Simulation summary

At the r2SCAN with spin–orbit coupling level, holes in ZnAlON (space group Pca2_1) shows a Seebeck coefficient at 300 K (doping 1e+18 per cm³) of 670 μV/K, a Seebeck coefficient at 300 K (doping 1e+19 per cm³) of 473 μV/K, a Seebeck coefficient at 300 K (doping 1e+20 per cm³) of 279 μV/K and a Seebeck coefficient at 300 K (doping 1e+21 per cm³) of 108 μV/K.

According to HSE06 with spin–orbit coupling, conduction-band electrons in Sr3CaO4 (space group Cmmm) has a Seebeck coefficient at 300 K (doping 1e+18 per cm³) of -494 μV/K, a Seebeck coefficient at 300 K (doping 1e+19 per cm³) of -302 μV/K, a Seebeck coefficient at 300 K (doping 1e+20 per cm³) of -138 μV/K and a Seebeck coefficient at 300 K (doping 1e+21 per cm³) of -37 μV/K.